First-principles data

DFT-r2SCAN run on hexagonal AuLaPb [P6_3mc], +1.5% shear strain between [1-100] and [0001] (remark: without LO-TO splitting) finished: top zone-centre optical mode = 138 1/cm
LDA+U run on monoclinic Al2BCu4InS8 [C2], -0.5% biaxial strain in the (001) plane finished: computed band-gap energy = 1.90 eV
DD-RSH-CAM run on monoclinic C6H9N3S2 [P2_1], at 1.5 GPa finished: computed band-gap energy = 3.93 eV
DFT-PBEsol run on tetragonal CSi13 [I-4m2] finished: near-Fermi-level density of states (DOS, window half-width ≈ 0.4 eV) = 0.070 states/eV per atom